Computed values

According to SOGGA11, Co<sub>3</sub>Ni<sub>2</sub>AgAl<sub>15</sub> (Cm) has a DOS near E<sub>F</sub> (about ±0.4 eV) of 0.476 states/eV per atom, a spin polarization ratio near the Fermi energy of -8.38 % and a maximum site-projected spin moment of 0.465 μB.
According to hybrid DFT (HSE06), Nb substituting for Al in tau-MnAl (P4/mmm) (6.25% Nb) has a DOS near E<sub>F</sub> (about ±0.4 eV) of 0.394 states/eV per atom, a spin polarization ratio near the Fermi energy of -35.21 %, a total magnetization of the cell of 57.78 μB and a maximum site-projected spin moment of 3.980 μB.
According to mBEEF, Y substituting for Au (next to 10 Au and 2 Sn) in Au5Sn (R32) (1 in 20) has a DOS near E<sub>F</sub> (about ±0.4 eV) of 0.308 states/eV per atom.
At the hybrid DFT (HSE06) level, the Cu<sub>Nb</sub> defect (site 2 of 2) in NbIr (Pmma) (on 1 of 12 sublattice sites) shows a DOS near E<sub>F</sub> (about ±0.4 eV) of 0.559 states/eV per atom.
According to TM, dihafnium sulfide (Hf<sub>2</sub>S) (P-3m1) has a DOS near E<sub>F</sub> (about ±0.4 eV) of 0.306 states/eV per atom.
According to MVS, Mo substituting for Cr (13-fold site) in Cr5Rh (P4/mmm) (1 in 20) (remark: doubtful) has a DOS near E<sub>F</sub> (about ±0.4 eV) of 0.680 states/eV per atom, a spin polarization ratio near the Fermi energy of 60.01 %, a total magnetization of the cell of 12.76 μB and a maximum site-projected spin moment of 3.200 μB.
At the DFT (LDA) level, the neutral V<sub>Mo</sub> defect in ordered W<sub>0.75</sub>Mo<sub>0.25</sub> (C2/m) (periodic cell with 32 atoms) shows a DOS near E<sub>F</sub> (about ±0.4 eV) of 0.536 states/eV per atom.
At the DFT (r2SCAN) level, the Ge<sub>Sb</sub> defect in ordered TiP<sub>0.5</sub>Sb<sub>0.5</sub> (P6<sub>3</sub>/mmc) (on 1 of 8 sublattice sites) shows a DOS near E<sub>F</sub> (about ±0.4 eV) of 0.493 states/eV per atom.
According to TM, Ni2Ge (P63/mmc) has a DOS near E<sub>F</sub> (about ±0.4 eV) of 0.577 states/eV per atom.
At the rev-vdW-DF2 level, the neutral Ca<sub>Pd</sub> defect in Ca<sub>3</sub>Pd<sub>2</sub>As<sub>4</sub> (C2/m) (periodic cell with 36 atoms) shows a DOS near E<sub>F</sub> (about ±0.4 eV) of 0.281 states/eV per atom.
According to r2SCAN+SOC, ordered Hf<sub>1.5</sub>Zr<sub>0.5</sub>Rh (P4/mmm) has a DOS near E<sub>F</sub> (about ±0.4 eV) of 0.799 states/eV per atom.
According to hybrid DFT (HSE06), the Zn<sub>In</sub> defect (next to 12 Cu, 1 In and 3 Mg) in MgCu<sub>8</sub>In<sub>3</sub> (Cm) (on 1 of 9 sublattice sites) has a DOS near E<sub>F</sub> (about ±0.4 eV) of 0.307 states/eV per atom.
At the revTPSS level, the Mn<sub>Sn</sub> defect (next to 1 Ge and 3 Sn) in Sn<sub>5</sub>Ge<sub>7</sub> (P3) (on 1 of 15 sublattice sites) shows a DOS near E<sub>F</sub> (about ±0.4 eV) of 0.177 states/eV per atom, a spin polarization ratio near the Fermi energy of 11.79 %, a total magnetization of the cell of 4.006 μB and a maximum site-projected spin moment of 3.746 μB.
According to hybrid DFT (HSE06), Co<sub>4</sub>Pd<sub>3</sub> (P3m1) has a DOS near E<sub>F</sub> (about ±0.4 eV) of 0.430 states/eV per atom, a spin polarization ratio near the Fermi energy of -46.16 % and a maximum site-projected spin moment of 2.374 μB.
According to hybrid DFT (HSE06), the S<sub>O</sub> defect (next to 2 Ir and 1 Ni) in IrNiO<sub>4</sub> (I4<sub>1</sub>md) (on 1 of 16 sublattice sites) has a DOS near E<sub>F</sub> (about ±0.4 eV) of 0.146 states/eV per atom, a spin polarization ratio near the Fermi energy of 48.72 %, a total magnetization of the cell of 4.001 μB and a maximum site-projected spin moment of 1.662 μB.
At the SG4 level, Hf<sub>2</sub>Zr<sub>2</sub>Ti<sub>3</sub>N<sub>7</sub> (R3m) shows a DOS near E<sub>F</sub> (about ±0.4 eV) of 0.356 states/eV per atom.
At the DFT-PBEsol level, Zr<sub>4</sub>CO (Pnc2) shows a DOS near E<sub>F</sub> (about ±0.4 eV) of 0.747 states/eV per atom.
According to DFT-PBEsol, the neutral V<sub>Nb</sub> defect (next to 12 Co and 4 Nb) in Nb<sub>3</sub>Co<sub>8</sub>Al (P3m1) (periodic cell with 36 atoms) has a DOS near E<sub>F</sub> (about ±0.4 eV) of 1.321 states/eV per atom, a spin polarization ratio near the Fermi energy of -12.93 %, a total magnetization of the cell of 11.37 μB and a maximum site-projected spin moment of 0.742 μB.
At the r2SCAN+D3(BJ) level, the neutral V<sub>Ag</sub> defect in MgPtPdAg (Pmmm) (periodic cell with 32 atoms) shows a DOS near E<sub>F</sub> (about ±0.4 eV) of 0.372 states/eV per atom.
At the DFT (r2SCAN) level, the neutral v<sub>V</sub> defect in Nb<sub>4</sub>VN<sub>5</sub> (P-6m2) (periodic cell with 40 atoms) shows a DOS near E<sub>F</sub> (about ±0.4 eV) of 0.262 states/eV per atom, a spin polarization ratio near the Fermi energy of 29.67 %, a total magnetization of the cell of 1.771 μB and a maximum site-projected spin moment of 0.600 μB.
According to BEEF-vdW, a neutral Sr vacancy in Sr2ZnGa3Al4 (P-4m2) (40-atom cell) has a DOS near E<sub>F</sub> (about ±0.4 eV) of 0.297 states/eV per atom.
According to OFR2, Au<sub>6</sub>Cu<sub>7</sub> (R-3m) has a DOS near E<sub>F</sub> (about ±0.4 eV) of 0.312 states/eV per atom.
According to DFT (r2SCAN), the Fe<sub>Sn</sub> defect in A15 niobium-three-tin (on 1 of 8 sublattice sites) has a DOS near E<sub>F</sub> (about ±0.4 eV) of 1.031 states/eV per atom, a spin polarization ratio near the Fermi energy of -10.93 % and a total magnetization of the cell of 1.18 μB.
According to LDA (VWN), half-Heusler ZrRuSb has a DOS near E<sub>F</sub> (about ±0.4 eV) of 1.119 states/eV per atom.
According to N12, Zn substituting for Al in Zr3In2Al (P4/mmm) (1 in 4) has a DOS near E<sub>F</sub> (about ±0.4 eV) of 0.719 states/eV per atom.
According to DFT (r2SCAN), Mn<sub>13</sub>Si<sub>3</sub> (Pm-3m) (remark: doubtful) has a DOS near E<sub>F</sub> (about ±0.4 eV) of 0.653 states/eV per atom, a spin polarization ratio near the Fermi energy of 72.81 % and a maximum site-projected spin moment of 3.021 μB.
According to DFT (r2SCAN), a neutral Co vacancy (next to 9 Co and 3 Ni) in Co2NiCu (P3m1) (36-atom cell) has a DOS near E<sub>F</sub> (about ±0.4 eV) of 0.768 states/eV per atom, a spin polarization ratio near the Fermi energy of -60.08 %, a total magnetization of the cell of 36.87 μB and a maximum site-projected spin moment of 1.963 μB.
According to DFT-PBEsol, the Na<sub>Ca</sub> defect (20-fold site) in CaNi<sub>2</sub>Ga (C2/m) (on 1 of 9 sublattice sites) has a DOS near E<sub>F</sub> (about ±0.4 eV) of 0.519 states/eV per atom.
At the DFT-PBEsol level, V<sub>4</sub>MoCr<sub>3</sub> (Pmmm) shows a DOS near E<sub>F</sub> (about ±0.4 eV) of 0.955 states/eV per atom.
At the r2SCAN+rVV10 level, the Hf<sub>Ba</sub> defect (site 2 of 3) in Ba<sub>3</sub>LaTi<sub>4</sub>O<sub>12</sub> (P4/mmm) (on 1 of 6 sublattice sites) shows a DOS near E<sub>F</sub> (about ±0.4 eV) of 0.337 states/eV per atom.
At the DFT-PBEsol level, a neutral Ba interstitial in Ba3Pt7Pd2 (C2/m) (36-atom cell) shows a DOS near E<sub>F</sub> (about ±0.4 eV) of 0.504 states/eV per atom.
According to DFT-PBEsol, Rh<sub>14</sub>CuAl (P4/mmm) has a DOS near E<sub>F</sub> (about ±0.4 eV) of 1.276 states/eV per atom.